Calculated properties

Compound  System  Method  Remark  Lower principal strain of the bottom electrode to fit the film (positive if tensile) [%]  Higher principal strain of the bottom electrode to fit the film (positive if tensile) [%]  Lower principal strain of the top electrode to fit the film (positive if tensile) [%]  Higher principal strain of the top electrode to fit the film (positive if tensile) [%]
shorted capacitor of polar (Pca21) Hf0.5Zr0.5O2 (001) on Ti-ended TiN(111) and under RuAl(110)  8 cation planes thick, ordered alloy, rock-salt TiN and CsCl-type RuAl strained to fit the film, abrupt single-domain model, polarization counted from cubic fluorite  r2SCAN+rVV10  not checked against measurements  1.2  1.4  1.6  3.4